compound  case  method  remark  ¹¹⁵In NMR quadrupolar coupling parameter C_Q [MHz]  asymmetry η_Q of the quadrupole coupling tensor
amorphous InGaZnO4 of low density (4.75 g/cm³)  In atom (neighbours O at 2.07, 2.10, 2.13, 2.15 and 2.17 Å; nearest metal Ga at 3.02 Å; 2.26 Å from the defect) at an O vacancy (charge +2; the missing O was bonded to 1 In, 1 Ga and 1 Zn; nearest metals Zn at 2.0 Å, In at 2.3 Å, Ga at 2.9 Å, Zn at 3.2 Å and Ga at 3.3 Å)  HSE06 on r²SCAN geometries  such values missed their lab check, which had only other elements; a learned potential made the glass  211  0.67